DFT results

## CaSn2Te4 in Cmcm
r2SCAN+rVV10 results
average partial charge on calcium by Bader partitioning: 1.47 e
average partial charge on tin by Bader partitioning: 0.74 e
average partial charge on tellurium by Bader partitioning: -0.74 e

## Sr3TeS2 in Immm
r2SCAN+rVV10 results
average partial charge on strontium by Bader partitioning: 1.51 e
average partial charge on tellurium by Bader partitioning: -1.45 e
average partial charge on sulfur by Bader partitioning: -1.54 e

## Sr8In2Al in Immm
r2SCAN meta-GGA results
average partial charge on strontium by Bader partitioning: 1.10 e
average partial charge on indium by Bader partitioning: -2.90 e
average partial charge on aluminum by Bader partitioning: -3.00 e

## Y6Fe2Bi in Immm
r2SCAN meta-GGA results
average partial charge on yttrium by Bader partitioning: 1.04 e
average partial charge on iron by Bader partitioning: -2.07 e
average partial charge on bismuth by Bader partitioning: -2.10 e

## PrRu3B2 in P6/mmm
r2SCAN meta-GGA results
average partial charge on praseodymium by Bader partitioning: 1.47 e
average partial charge on ruthenium by Bader partitioning: -0.27 e
average partial charge on boron by Bader partitioning: -0.32 e

## Y2Ni3RhAs4 in P-4m2
r2SCAN meta-GGA results
average partial charge on yttrium by Bader partitioning: 1.77 e
average partial charge on nickel by Bader partitioning: -0.19 e
average partial charge on rhodium by Bader partitioning: -0.60 e
average partial charge on arsenic by Bader partitioning: -0.59 e

## KCmCl4 in P-1
r2SCAN+rVV10 results
average partial charge on potassium by Bader partitioning: 0.87 e
average QTAIM charge on Cm: 2.07 e
average partial charge on chlorine by Bader partitioning: -0.73 e

## Y3Ir2PdIn2Sn in Amm2
r2SCAN meta-GGA results
average partial charge on yttrium by Bader partitioning: 1.71 e
average partial charge on iridium by Bader partitioning: -1.92 e
average partial charge on palladium by Bader partitioning: -1.19 e
average partial charge on indium by Bader partitioning: -0.01 e
average partial charge on tin by Bader partitioning: -0.08 e